Calculated properties

r²SCAN with spin–orbit coupling gives hexagonal Nb2Fe3Al (P63/mmc) a magnetocrystalline anisotropy constant of 0.99 MJ/m³ and an anisotropy energy E_ani of 0.17 meV per magnetic atom. r²SCAN with spin–orbit coupling predicts that Gd2SiBr2 (P-3m1) has a magnetocrystalline anisotropy constant of 0.036 MJ/m³ and an anisotropy energy E_ani of 0.016 meV per magnetic atom. r²SCAN with spin–orbit coupling gives orthorhombic Ti5TaCo6 (Immm) a magnetocrystalline anisotropy constant of 0.47 MJ/m³, an anisotropy energy E_ani of 0.079 meV per magnetic atom, an anisotropy field B_a of 2.6 T, a κ (magnetic hardness) of 1.70 and a theoretical maximum energy product of 41 kJ/m³. r²SCAN with spin–orbit coupling gives tetragonal BaMnRuAs2 (I-4m2) a magnetocrystalline anisotropy constant of 0.38 MJ/m³, an anisotropy energy E_ani of 0.26 meV per magnetic atom, an anisotropy field B_a of 3.4 T, a κ (magnetic hardness) of 2.49 and a theoretical maximum energy product of 15 kJ/m³. r²SCAN with spin–orbit coupling predicts that CsNa2TcO4 (I-42m) has a magnetocrystalline anisotropy constant of -0.020 MJ/m³ and an anisotropy energy E_ani of -0.017 meV per magnetic atom. r²SCAN with spin–orbit coupling gives cubic SnV4S8 (F-43m) a magnetocrystalline anisotropy constant of -0.033 MJ/m³ and an anisotropy energy E_ani of -0.013 meV per magnetic atom. r²SCAN with spin–orbit coupling predicts that orthorhombic Mn5Fe5Si6 (Amm2) has a magnetocrystalline anisotropy constant of 0.091 MJ/m³, an anisotropy energy E_ani of 0.011 meV per magnetic atom, an anisotropy field B_a of 0.16 T and a theoretical maximum energy product of 161 kJ/m³. r²SCAN with spin–orbit coupling predicts that hexagonal Ti3Co2Zn3 (P-62m) has a magnetocrystalline anisotropy constant of -0.18 MJ/m³ and an anisotropy energy E_ani of -0.063 meV per magnetic atom. r²SCAN with spin–orbit coupling gives YNbFe2 (P4/mmm) a magnetocrystalline anisotropy constant of 1.07 MJ/m³ and an anisotropy energy E_ani of 0.24 meV per magnetic atom. r²SCAN with spin–orbit coupling predicts that tetragonal SrFeAuP (P4/nmm) has a magnetocrystalline anisotropy constant of 0.24 MJ/m³ and an anisotropy energy E_ani of 0.12 meV per magnetic atom. r²SCAN with spin–orbit coupling predicts that Mn2Pt5Zn (Pbam) has a magnetocrystalline anisotropy constant of 0.79 MJ/m³, an anisotropy energy E_ani of 0.29 meV per magnetic atom and an anisotropy field B_a of 2.2 T. r²SCAN with spin–orbit coupling predicts that hexagonal La3BeVS7 (P63) has a magnetocrystalline anisotropy constant of 0.046 MJ/m³ and an anisotropy energy E_ani of 0.077 meV per magnetic atom.